Simulation summary

We ran DFT-r2SCAN on Co3Pt (Cmmm) and found that its mean Bader charge (Co) is 0.26 e and its mean Bader charge (Pt) is -0.79 e.

When Heusler Rh2MnGe (Fm-3m) is calculated with DFT-r2SCAN, the mean Bader charge (Rh) is -0.60 e, the mean Bader charge (Mn) is 0.88 e and the mean Bader charge (Ge) is 0.32 e.

We ran DFT-r2SCAN on Fe2Pd3Cu3 (Immm) and found that its mean Bader charge (Fe) is 0.47 e, its mean Bader charge (Pd) is -0.43 e and its mean Bader charge (Cu) is 0.11 e.

When K2HfBr2Cl4 (C2/m) is calculated with r2SCAN+rVV10, the mean Bader charge (K) is 0.88 e, the mean Bader charge (Hf) is 2.44 e, the mean Bader charge (Br) is -0.67 e and the mean Bader charge (Cl) is -0.71 e.

We ran DFT-r2SCAN on Y2Ag6Al (P-3m1) and found that its mean Bader charge (Y) is 1.73 e, its mean Bader charge (Ag) is -0.74 e and its mean Bader charge (Al) is 1.00 e.

When Ba3CaCu (Pm-3m) is calculated with DFT-r2SCAN, the mean Bader charge (Ba) is 0.84 e, the mean Bader charge (Ca) is -1.05 e and the mean Bader charge (Cu) is -1.47 e.

We ran r2SCAN+rVV10 on C16H9NO2S (P-1) and found that its mean Bader charge (C) is 0.17 e, its mean Bader charge (H) is 0.07 e, its mean Bader charge (O) is -1.19 e, its mean Bader charge (N) is -1.26 e and its mean Bader charge (S) is 0.27 e.

When CuAu7 (Fm-3m) is calculated with DFT-r2SCAN, the mean Bader charge (Cu) is 0.41 e and the mean Bader charge (Au) is -0.06 e.